First-principles data

Crystal & Space group & System & Theory & Remark & Result \\
\hline
Dy2Fe12As7 & P-6 & - & DFT (r2SCAN) & - & formation enthalpy -0.3 eV/atom \\
As1 Ca2 Na1 S4 Y2 & C2/m & carriers: holes & hybrid DFT (HSE06) & - & HSE06 hole effective mass along the lightest direction 0.20 mₑ; m$_h$* in the heaviest direction (HSE06) 3.00 mₑ; assured hole density-of-states effective mass (HSE06) 0.66 mₑ; N$_v$*K* for holes (HSE06) 1.8; assured p-type complexity factor at the HSE06 level 1.8; minimum vertical separation between the two highest valence bands near the VBM (HSE06) 0.22 eV \\
Ga12 Li1 Pr4 & Im$\bar{3}$m & - & DFT (r2SCAN) & - & formation enthalpy -0.6 eV/atom \\
Ba1 Ga2 O6 Sn1 (131) & C2/m & - & DFT (r2SCAN) & - & ionization potential (IP) 5.9 eV \\
Cd3 In1 Mg3 (0001) & R3 & - & DFT (r2SCAN) & - & γ$_{surf}$ 0.5 J/m^2 \\
La3 Na1 O6 Ru1 & R$\bar{3}$c & - & DFT (PBEsol) & - & shear modulus 63 GPa; Young's modulus (Y) 167 GPa \\
orthorhombic CsMgH$_3$ & - & temperature: 300 & DFT (r2SCAN) & - & lattice thermal conductivity along [001] at 300 K obtained by solving the BTE with r2SCAN force constants 1.99 W m⁻¹ K⁻¹ \\
Cr1 O4 V2 & Imma & double counting: following, bands: r2scan, kelvin: 600, wavelength: 633 & r2SCAN+DMFT at 600 K with no U on the anions & - & paramagnetic-phase gap from DMFT optics 1.5 eV; reflectivity at 633 nm (DMFT) 22 %; optical absorption coefficient α at λ = 633 nm (DMFT) 6.5 per μm; photon energy at α = 5 × 10⁴ cm⁻¹ for an insulator in DMFT 1.9 eV; DMFT solar absorptance of a 200 nm film 48 % \\
Al1 In1 Mg1 O8 Zn4 & Pm & - & DFT (r2SCAN) & - & formation enthalpy -2.1 eV/atom \\
La3MnO7 & Cmcm & - & DFT (r2SCAN) & - & site magnetic moment (max.) 2.28 μB; magnetic polarization J 0.15 T; magnitude of the spin polarisation P at the Fermi energy 94 %; magnetic energy difference ΔE = E$_{other}$ − E$_{FM}$ (lowest-energy other order) 11 meV per magnetic atom \\
C3 Sc1 W2 (10$\bar{1}$4) & P6$_3$/mmc & - & DFT (PBEsol) & - & work function φ 4.3 eV \\
As1 Mg1 Sb1 Sn1 (103) & I2$_1$2$_1$2$_1$ & - & DFT (r2SCAN) & - & γ$_{surf}$ 0.6 J/m^2 \\
Ga4 O1 Se4 & P2/m & - & r2SCAN with the gap of HSE06, with independent particles & - & k (film, λ = 248 nm) 1.23; n (film, λ = 248 nm) 3.01 \\
BaCuTeF & P4/nmm & - & r2SCAN+rVV10 & - & net spin moment 0.0 μB/atom \\
Al1 As1 Se1 Zn1 & P3m1 & - & hybrid DFT (HSE06) & - & minimum vertical separation between the two lowest conduction bands near the CBM (HSE06, up to 5 eV) 0.67 eV \\
PbIn2O4 & Pnma & - & hybrid DFT (HSE06) & - & theoretical lowest direct bandgap 3.39 eV \\
Al2 Be1 N4 Si1 & I$\bar{4}$2m & - & DFT (r2SCAN) & - & mass per unit volume 3.25 g/cm3; energy relative to competing phases 50 meV atom⁻¹; cohesive energy 5.82 eV/atom \\
Ga2 Hf1 Zn1 (114) & I4/mmm & - & DFT (PBEsol) & - & γ$_{surf}$ 1.4 J/m^2 \\
Cs8 Ga27 Sb19 (3$\bar{1}$$\bar{2}$1) & R3 & - & r2SCAN+rVV10 & may be polar & γ$_{surf}$ 0.7 J/m^2 \\
Hf2 N4 Sc1 Zr1 (110) & P4/mmm & - & DFT (r2SCAN) & - & γ$_{surf}$ 1.6 J/m^2 \\
InAl4N5 & I-4m2 & - & DFT (r2SCAN) & - & net spin moment 0.0 μB/atom \\
Pd1 Th1 Zr2 & Cmcm & - & r2SCAN, from the Fermi surface & - & ⟨ħω_p⟩ 3.49 eV \\
Zn2TeO5 & Cmcm & - & DFT (r2SCAN) & - & mass per unit volume 5.70 g/cm3; energy relative to competing phases 46 meV atom⁻¹; cohesive energy 3.77 eV/atom \\
In1 Nb3 S6 (0001) & P6$_3$22 & - & DFT (r2SCAN) & - & work function φ 4.7 eV \\
Ir1 P1 Te1 & R3 & temperature: 300 & DFT (r2SCAN) & - & lattice thermal conductivity along [001] at 300 K obtained by solving the BTE with r2SCAN force constants 32.12 W m⁻¹ K⁻¹; r2SCAN gain in phonon thermal conductivity at 300 K with all elements monoisotopic 7.4 % \\
As2 Mo1 Te2 (0001) & R3m & - & r2SCAN+rVV10 & - & γ$_{surf}$ 0.2 J/m^2 \\
Al2 As2 Mg1 Se1 & Imm2 & - & r2SCAN+rVV10 & - & theoretical electronic band gap 2.2 eV \\
Cs4 Se4 V1 (101) & P$\bar{4}$2$_1$c & - & DFT (r2SCAN) & - & ionization potential (IP) 2.1 eV \\
ordered CdSn$_{0.5}$Si$_{0.5}$As$_2$ (110) & I$\bar{4}$ & - & r2SCAN+rVV10 & - & γ$_{surf}$ 0.7 J/m^2 \\
RuOCl2 & Immm & - & HSE06+D3 & - & formation enthalpy -0.9 eV/atom \\
ytterbium monotelluride & P6$_3$/mmc & - & DFT (r2SCAN) & - & formation enthalpy -1.8 eV/atom \\
LiLaGaNbN4 & P31 & - & r2SCAN with independent particles and HSE06's gap & - & constringence 17.1; spread in the absorption edge across light polarizations 0.06 eV; high-frequency dielectric constant ε$_∞$ in the independent-particle approximation 6.14; theoretical maximum solar cell efficiency for a film 500 nm thick 0.2 %; abs. coeff. (589 nm) 0.00 per μm \\